crystal & case & functional & remark & activation barrier (from the adsorbed state) [eV] & transition-state energy (relative to the separated reactants) [eV] & reverse barrier (from the adsorbed products) [eV] \\
\hline
OH-terminated α-cristobalite SiO$_{2}$(101) with 4.9 OH nm⁻² as single silanols & reaction O-GaMe2* + MeNH2 → O-GaMe(NHMe)* + CH4 (co-reactant's ligand exchange; following O-H* + GaMe3 → O-GaMe2* + CH4; the grafted Ga is bonded to one O and one OH of the surface), 1.63 nm² cell & HSE06-D3(BJ)//r²SCAN+rVV10 with a CCSD(T) cluster correction & r2SCAN+rVV10 missed its lab check on barriers & 1.53 & 0.30 & 0.75 \\